Computed values

| crystal | space group | case | theory | remark | result |
|---|---|---|---|---|---|
| Zr₅NbC₅ | No. 12 | (0 1 0) facet, top layer Zr₅NbC₅, then Zr₅NbC₅ | DFT-r2SCAN | - | vacuum work function 3.30 eV |
| SrNi2Sb2 | I4/mmm | (103) surface, ending in Ni over Sb | DFT-r2SCAN | - | surface relaxation Δz of the outer Ni atoms (relative to the slab center, outward positive) -0.59 Å |
| Cd2ZnTe2Se | Cmc21 | (110) surface, ending in ZnSe over CdTe | r2SCAN+rVV10 | - | surface relaxation Δz of the outer Zn atoms (relative to the slab center, outward positive) -0.60 Å; surface relaxation Δz of the outer Se atoms (relative to the slab center, outward positive) 0.09 Å |
| BaMg₂Bi₂ | No. 164 | (101̄0) facet, top layer a half layer of Ba, then MgBi, from the bulk band edges | r2SCAN+rVV10 | - | EA 1.92 eV |
| Ba4AgAuO6 | Cmcm | (110) surface, ending in Ag over O and 2 Ba | DFT-r2SCAN | - | surface relaxation Δz of the outer Ag atoms (relative to the slab center, outward positive) -0.26 Å |
| YPt₃P | No. 99 | (1 0 0) facet, top layer a half layer of YPt, then Pt₂P | DFT-r2SCAN | - | surface relaxation Δz of the outer Y atoms (relative to the slab center, outward positive) -0.23 Å; surface relaxation Δz of the outer Pt atoms (relative to the slab center, outward positive) -0.03 Å |
| Cd₂Sn₂SbP₃ | No. 5 | (0 0 1) facet, top layer a half layer of Sb, then Cd | r2SCAN+rVV10 | - | avg. surface energy γs 0.67 J m⁻²; energy of the lowest unoccupied surface state below the CBM 0.12 eV; tensile surface stress averaged over both faces and all in-plane directions 1.9 N/m |
| Mg2GeO4 | Fd-3m | F on O's site, in the growth that favours it most | r2SCAN with HSE06 band edges | - | defect formation energy with EF halfway between the VBM and CBM 0.53 eV |
| Sr₂NiUO₆ | No. 14 | (0 0 1) facet, top layer Sr₂O₂, then 2 O, from the bulk band edges | r2SCAN+U | - | E_vac − E_VBM 3.87 eV |
| Ag₂CuPS₄ | No. 82 | (1 1 2) facet, top layer S, then 2 S and, on the other side, top layer S, then Ag₂CuP | DFT-r2SCAN | - | avg. surface energy γs 0.36 J m⁻²; tensile surface stress averaged over both faces and all in-plane directions 0.3 N/m |
| CrTiMoO6 | P42nm | (100) surface, ending in 3 O over CrTiMo | r2SCAN+U | - | calculated surface bandgap Eg 0.65 eV |
| Cu6Hg3As4S12 | R3 | Cu on As's site, site 9b at 0.17 0.12 0.99, in the growth that favours it most | r2SCAN with HSE06 band edges | further charges may be stable | defect formation energy with EF halfway between the VBM and CBM 0.65 eV |
| InGeSbO6 | P42nm | (100) surface, ending in 2 O over O, from the bulk band edges | DFT-r2SCAN | - | EA 6.73 eV |
| K6Na3GaSb4 | P63/mmc | Si on Ga's site, in the growth that favours it most | r2SCAN+rVV10 with HSE06 band edges | - | formation energy (charge +1, Fermi level at VBM) -0.58 eV |
| CaV₄O₁₀ | No. 25 | - | DFT-r2SCAN | - | formation enthalpy -2.71 eV/atom |
| Dy₂OS₂ | No. 14 | oxygen self-interstitial, in the growth that favours it most | r2SCAN with HSE06 band edges | - | formation energy (charge +2, Fermi level at VBM) 1.10 eV; formation energy (charge +1, Fermi level at VBM) 1.66 eV; formation energy (charge 0, Fermi level at VBM) 2.00 eV; formation energy (charge -2, Fermi level at VBM) 5.40 eV |